At the r²SCAN level, La3Pt2Si2N3(001) [I4/mmm] (top layer LaN, then N) shows a work function of 1.45 eV.

At the r2SCAN+rVV10 with HSE06 band edges level, a sulfur substitutional on phosphorus in In3AsP2 [Cc] (at (0.38, 0.42, 0.13) on Wyckoff site 4a, growth optimized to form this defect) shows a formation energy with Fermi level at valence band top (charge +1) of -0.66 eV and a formation energy with Fermi level at valence band top (charge 0) of 0.40 eV.

According to r²SCAN, luzonite-type InGa3P4(210) [P-43m] (top layer P, then 2 Ga, from the bulk band edges) has an ionization energy of 5.19 eV.

According to r2SCAN+U, the random-alloy phase of LuV0.75Mn0.25O3 [Pnma] has an energy of formation of -3.19 eV/atom.